Calculated properties

formula  space group  method  result
monoclinic CsB₂F₇  C2, #5  r²SCAN  magnetization M 0.00 μB per atom
hexagonal FrMnF₃  P6₃/mmc, #194  r²SCAN  mean atomic volume 19.9 Å^3/atom
trigonal Gd₂ONF  P3m1, #156  r²SCAN  maximum on-site magnetic moment 6.87 Bohr magnetons; μ0M 0.00 T; E(lowest non-FM order) − E(FM) -4 meV per magnetic atom
Heusler Ru₂FeSi  -  GGA-PBE  formation energy -0.35 eV/atom
orthorhombic La₂CoO₄  Cmce, #64  r2SCAN+U+rVV10  magnetization M 0.00 μB per atom
orthorhombic Ca₆PdPb  Immm, #71  r²SCAN  density ρ 3.44 g/cm³; E_compound − E_competing phases 56 meV atom⁻¹; energy of cohesion 2.86 eV/atom; DOS at the Fermi level 0.53 per eV per atom
monoclinic Mo₂O₅  C2/c, #15  a test of r2SCAN+U's magnetic order (no splitting calculated)  average altermagnetic splitting ⟨ΔE⟩ from HSE06 0.000 eV
orthorhombic BaZn₂As₂  -  r2SCAN+D3  formation energy -0.84 eV/atom